DFT results

Q: What does PBEsol ΔSCF on r2SCAN+rVV10 geometries give for a surface Hf atom (bonded to 5 O and F, and to O of the adsorbate; 3.4 Å below the adsorbate-free surface's top heavy atom) beside intact adsorbed MoO2Cl2 on amorphous HfO$_2$ bearing 6.7 fluorine atoms per square nanometer (coverage 0.84 per nm²) (remark: its lab check passed, but had no case like this; one small patch, and a learned potential made the glass; the surface is metastable, as it has a lower form; at best metastable, as a reacted form is lower; less sure for a transition metal in a compound)?
A: The core-level Hf 4f7/2 binding-energy shift (relative to the substrate's own line) is 0.45 eV.